## MgNiF4 [Cmmm], (100) surface, 13.2 Å film
DFT (PBEsol) results
net magnetic moment μ: 0.33 Bohr magnetons per atom

## α-Tb, (0001) surface, t_film = 5.6 Å
DFT (PBE) results
remark: doubtful: the cells may be in different spin or electronic states, so their differences needn't come from the stated change
net magnetic moment μ: 6.82 Bohr magnetons per atom

## rutile VO2 [P4_2/mnm, #136], (001) surface, t_film = 5.7 Å
DFT-LDA results
net magnetic moment μ: 0.33 Bohr magnetons per atom

## IrSr3LiO6 [R-3c, #167]
SCAN results
net magnetic moment μ: 0.00 Bohr magnetons per atom

## Ta2RuCo [P4/mmm]
PBE+rVV10L results
remark: not the ground state
net magnetic moment μ: 0.37 Bohr magnetons per atom

## NbTiO4 [Cmmm, #65]
DFT (PBE) results
net magnetic moment μ: 0.07 Bohr magnetons per atom

## Ir3PtAg4 [P-6m2]
DFT (PBE) results
net magnetic moment μ: 0.13 Bohr magnetons per atom

## Heusler Rh2MnGe [Fm-3m, #225]
PW91 results
net magnetic moment μ: 1.17 Bohr magnetons per atom
experiment: saturation moment per atom 1.16 μB (L2_1 Heusler)